Calculated properties

We ran DD-PBE0 on HSE06 geometries on a silicon–zirconium defect pair (Si_Al–Zr_Al) in wurtzite aluminum nitride (space group P6₃mc, hexagonal) (charge 0, spin 1, about C1 symmetry, nucleus: Al with 4 N at 1.89 to 1.94 Å, 2.8 Å from the atom with the most spin) and found that its ²⁷Al nuclear quadrupole coupling constant (NQCC) is 3.74 MHz and its atomic spin population (Voronoi partitioning) is 0.121 electrons.
We ran HSE06-D3(BJ)//r2SCAN+rVV10 with a ωB97M-V cluster correction on the etch step (*N)2(*NH)Si(CH3) + HF(g) + H2O(g) → (*N)2SiF(CH3)···*NH2 + H2O(g) (HF adding across the Si-N back bond (to *NH), with H2O as the proton's relay) on (0001) surface of β-Si₃N₄ terminated by NH₂ (6.0 nm⁻²) and NH (6.0 nm⁻²) (in-plane cell area of 1.50 nm²) (remark: not checked against measurements) and found that its net energy change from isolated reactants to isolated products is 0.66 eV and its relative energy of the adsorbed product state (separated reactants = 0) is -0.02 eV.
When dissociation of adsorbed cyclo[CH₂CH₂CH₂CH₂CHCH] into adsorbed cyclo[CH₂CH₂CH₂CHCHCH] and adsorbed H on the Si-terminated hexagonal MoSi₂(101̄1) slab is calculated with RPBE//rev-vdW-DF2 (remark: not checked against measurements), the reaction energy with each species adsorbed separately is 0.75 eV.
We ran HSE on manganese at the zirconium position (Mn_Zr) in baddeleyite (zirconia) (charge +2, spin 1/2, about C1 symmetry, nucleus: O with 3 Zr at 2.16 to 2.23 Å, 2.96 Å from the atom with the most spin) (remark: the ground state is unsure; may be spin-contaminated) and found that its ¹⁷O hyperfine coupling (Axx + Ayy + Azz)/3 is 49.0 MHz, its ¹⁷O anisotropic hfi parameter (A∥ − a)/2 is 120 MHz, its ¹⁷O quadrupolar coupling constant CQ is -13.1 MHz, its asymmetry of the EFG tensor is 0.03, its atomic spin population (Voronoi partitioning) is -0.792 electrons and its net s-electron spin within the atom's projector augmented-wave sphere is -0.012 electrons.
We ran r2SCAN+rVV10 on a Zn atom (in C2H5Zn; bonded to C, and to 3 O of the surface) of the adsorbed product of the step O-H* + ZnEt2 → O-ZnEt* + C2H6 on GaN(0001), with OH on three in four of the top Ga atoms and H2O on the rest (coverage 0.95 per nm²) (remark: the slab has an unscreened polarization field; the surface is metastable, as it has a lower form; the product may have lower forms) and found that its r(Zn-C) is 1.95 angstrom, its shortest Zn–O_surf bond distance is 2.02 angstrom, its longest Zn–O bond length to the surface is 2.10 angstrom and its perpendicular height above the outermost heavy atom of the adsorbate-free substrate is 1.1 angstrom.
We ran ωB97M-V//ωB97X-D3(BJ) on the gas-phase dissociative electron attachment e⁻ + Mn(OH)(acac) → Mn(acac) + OH⁻ (acac: acetylacetonato) (remark: not checked against measurements) and found that its thermochemical threshold at 0 K is 2.73 eV.
When an O atom (neighbours In at 2.10 Å (which has 6 O), In at 2.15 Å (5 O), In at 2.19 Å (4 O), In at 2.25 Å (5 O)) in amorphous phase of In-Ga-Zn-O with 2:1:1 cation stoichiometry (defect-free, melt-quenched sample 7, broadened by 1 eV, energy scale aligned to the experimental peak of ZnO) is calculated with r2SCAN with half a core hole (remark: not checked against measurements; a learned potential made the glass), the cross section at the 1st of 3 maxima in the O K-edge NEXAFS spectrum is 1.08 Mb, the O K-edge XAS peak cross-section (peak 2 of 3) is 0.97 Mb and the O K-edge XAS peak height (absolute cross section, 3rd of 3 peaks) is 0.45 Mb.
We ran r2SCAN on HSE06 geometries on potassium at the gallium position (K_Ga) in β-gallium oxide (space group C2/m, monoclinic) (charge -1, spin 1/2, on the Ga site with 6 O at a mean 2.00 Å, about C1 symmetry, nucleus: Ga with 4 O at 1.83 to 1.85 Å, 2.91 Å from the atom with the most spin) (remark: this charge is never the stable one) and found that its CQ(⁶⁹Ga) is 13.5 MHz and its atomic spin population (Voronoi partitioning) is -0.003 electrons.
When chlorine-assisted abstraction SiH₄* + Cl* → SiH₃* + HCl* on Rh(211) precovered with 5.6 Cl per nm² (A = 1.07 nm²) is calculated with RPBE//rev-vdW-DF2 (remark: an adsorbed state may be short-lived; only a state on top of the layer, and a chemisorbed one may have been missed; it may split as it lands; only an estimate, as no saddle converged), the transition-state energy relative to the separately adsorbed reactants is 0.92 eV.
We ran LAK with a full core hole on r2SCAN geometries on an O atom (neighbours Ga at 1.83 Å (which has 4 O), Ga at 1.85 Å (4 O), Zn at 2.36 Å (5 O)) in amorphous phase of In-Ga-Zn-O with 1:3:6 cation stoichiometry (defect-free, melt-quenched sample 5, broadened by 1 eV, energy scale aligned to the experimental peak of ZnO) (remark: such values missed their lab check; a learned potential made the glass) and found that its rising-edge energy at 0.25 Mb in the O K-edge absorption spectrum is 531.86 eV, its intensity-weighted mean energy of the O K-edge absorption (528–548 eV) is 538.18 eV, its energy of the 1st of 3 peaks in the oxygen K-edge X-ray absorption spectrum is 534.4 eV, its energy of the 2nd of 3 peaks in the O K-edge XANES is 541.5 eV and its O K-edge XAS peak energy E_peak (3rd of 3) is 544.7 eV.
We ran r²SCAN on a Ga atom (bonded to 5 O; 2.64 Å from the defect) at an O vacancy (charge +2; the missing O was bonded to 2 In and 1 Ga; nearest metals In at 1.9 Å, In at 2.3 Å, Ga at 2.6 Å, Ga at 3.1 Å and In at 3.2 Å) in amorphous In-Ga-O with In:Ga = 1:1 (remark: such values missed their lab check; a learned potential made the glass) and found that its quadrupole interaction constant C_Q of the ⁷¹Ga nucleus is -34.4 MHz and its asymmetry ηQ of the quadrupole coupling tensor is 0.56.
We ran HSE on an O vacancy near the interface of SiO₂ on the polar faces of Al₀.₂₅Ga₀.₇₅N (at 1.8 Å from interface 2 into amorphous SiO₂ (Al₀.₂₅Ga₀.₇₅N (0001̄), N face, against SiO₂), site bonded to 1 Ga plus 1 Si) (remark: one site in one model; a metastable level; the defect moves or rebonds away from this site; not converged with the cell's size; this method missed its lab check; includes rebonding) and found that its vertical trap level above EV of Al₀.₂₅Ga₀.₇₅N, charge state +1 → +2 is 1.32 eV, its E_relax after vertical transition (+1 → +2) is 1.70 eV and its mass-weighted atomic displacement on charge capture or emission, ΔQ (+2/+1) is 12.2 amu^½ Å.
We ran RPBE on rescaled r2SCAN geometries on carbon at an interstitial site (Cᵢ) in niobium nitride (space group P6̄m2, hexagonal) (most stable site: C substituting for N with the N atom pushed out, C with 1 N neighbours, N atoms relaxed off their lattice sites, relative to diamond) (remark: not checked against measurements) and found that its dissolution energy neglecting zero-point vibrations is 4.79 eV.
We ran HSE on F on O's site next to Y on Hf's site in HfO2 (space group Pca21) (charge +1, spin 1/2, on the O site with 3 Hf at a mean 2.10 Å, about C1 symmetry, nucleus: F with 2 Hf at 2.18 to 2.23 Å, 1 Y at 2.20 Å and 1 O at 2.40 Å, part of the defect, 3.16 Å from the atom with the most spin) (remark: the electron may be partly the host's own) and found that its atomic spin population (Voronoi partitioning) is -0.001 electrons.
We ran transition-state theory on PBEsol on a single Co adatom at a square-microfacet (A-type) step on the Pt(111) surface (remark: the same calculation in r2SCAN+rVV10 missed its lab check on barriers) and found that its hopping rate per path for step descent at 25 °C is 12000 s⁻¹, its hopping rate per path for step descent at 100 °C is 590000 s⁻¹, its hopping rate per path for step descent at 250 °C is 5e+07 s⁻¹ and its hopping rate per path for step descent at 400 °C is 5.8e+08 s⁻¹.
We ran RPBE on rescaled r2SCAN geometries on a free-standing (101̄0) slab, 0.78 nm thick, of Cu₂Al₃ (space group P3̄m1, trigonal) (7 atomic layers, symmetric Al termination) (remark: this method missed its lab check on elements' work functions) and found that its WF is 4.32 eV.
When a Ga atom (bonded to 4 O; 3.69 Å from the defect) at interstitial H (charge -1; as H on metal; nearest metals Ga at 1.6 Å, Zn at 1.8 Å, Ga at 2.9 Å, Ga at 3.2 Å and Zn at 3.2 Å) in amorphous Ga-Zn oxide (Ga:Zn = 2:1) is calculated with LAK on r2SCAN geometries (remark: such values missed their lab check; a learned potential made the glass; usually not the lowest form at this charge), the quadrupole interaction constant C_Q of the ⁷¹Ga nucleus is 15.4 MHz.
When the reaction La-O-H* + Ti(OMe)4 → La-O-Ti(OMe)3* + MeOH (next cycle's ligand exchange; following O-H* + LaCp3 → O-La(C5H5)2* + CpH and then O-La(C5H5)2* + H2O → O-La(C5H5)(OH)* + CpH and then O-La(C5H5)(OH)* + H2O → O-La(OH)2* + CpH; the grafted La is bonded to two O and two OH of the surface) on (101) face of α-cristobalite (SiO₂) bearing 4.9 single silanols (≡Si–OH) per square nanometre (simulation cell of area 1.63 nm²) is calculated with transition-state theory on RPBE//r2SCAN+rVV10 (remark: r2SCAN+rVV10 missed its lab check on barriers; the starting surface has a lower form), the lg(k/s⁻¹) for passage over the barrier from the adsorbed state at 100 °C is 7.0, the lg(k/s⁻¹) for passage over the barrier from the adsorbed state at 200 °C is 8.2, the lg(k/s⁻¹) for passage over the barrier from the adsorbed state at 300 °C is 9.0 and the lg(k/s⁻¹) for passage over the barrier from the adsorbed state at 400 °C is 9.5.
When interstitial H near the interface of amorphous Al2O3 on monolayer MoS2 (0.4 Å into the monolayer MoS2 from interface 1, bonded to 1 O at charge +1, bonded to 1 S at charge -1) is calculated with HSE06+D3(BJ) (remark: one site in one model; one charge is only metastable; its depth differs with its charge; this method missed its lab check; includes rebonding), the mass-weighted atomic displacement on charge capture or emission, ΔQ (+1/-1) is 7.8 amu^½ Å.
When bromine at the sulfur position (Br_S) in stibnite antimony trisulfide (substitutional on Wyckoff site 4c, surrounded by 3 antimony atoms at a mean 2.75 Å, atoms taken from and returned to the pure elements) is calculated with rev-vdW-DF2 with HSE06 band edges (remark: not checked against measurements), the E_form (EF at midgap) is -0.26 eV and the preferred defect charge q with the electron chemical potential at mid-gap is 1 e.
When the aqueous Si(OH)₂F-OSi(OH)₃ + HF₂⁻ reaction (Si–O cleavage, SiO₂ cluster model) (associative attack at 1 molar etchant, with 6 more water molecules included explicitly) is calculated with ωB97M-V/C-PCM//B3LYP-D4 (remark: this method missed its lab check; the change with temperature is unreliable), the log10 k (Eyring, per bond, k in s⁻¹, 80 °C, 1 M etchant) is 5.8.
When a ferroelectric Pca2_1 ZrO₂(001) film sandwiched between W(110) electrodes under short-circuit conditions (8 cation planes thick, bcc W strained to fit the film, abrupt single-domain model, polarization counted from cubic fluorite, with 1 O added for each outermost cation at its top interface, polarized away from the top interface) is calculated with TASK on r2SCAN+rVV10 geometries (remark: the same calculation in HSE06 missed its lab check), the n-type SBH (polarization away from the interface) is 2.33 eV, the n-type SBH (polarization into the interface) is 2.29 eV, the φBp at the interface where P points from the electrode into the film is 2.79 eV and the Φp (P pointing toward the interface) is 2.83 eV.
We ran HSE06 on r2SCAN geometries on a Ga atom (bonded to 4 O; 3.41 Å from the defect) at an O vacancy with one H 2.4 Å away (charge -1; as H on metal; the missing O was bonded to 3 In and 1 Ga; the metals nearest to the vacant site are Ga at 1.4 Å, In at 1.9 Å, In at 2.1 Å, In at 2.5 Å and Ga at 3.4 Å) in InGaZnO₄ in the amorphous phase (remark: such values missed their lab check; a learned potential made the glass; it may ionize in a larger cell; metals trap two of the electrons, and in HSE06 such forms are almost never as stable as charge +1) and found that its quadrupole interaction constant C_Q of the ⁷¹Ga nucleus is 16.1 MHz.
We ran LAK + Landauer transport on Ru_Al substitutional defect at the Σ3 (112)/[11̄0] symmetric tilt GB in L1₂ Al₃Sc (0.61 at/nm² of solute) (remark: the same calculation in r2SCAN missed its lab check on pure metals' clean boundaries; may not be converged) and found that its solute-induced increase in specific grain boundary resistance is 0.23 fΩ m², its AR is 2.01 fΩ m², its R̄ is 53.0 % and its specific Landauer conductance (per unit area) is 0.2641 ×10¹⁵ S/m².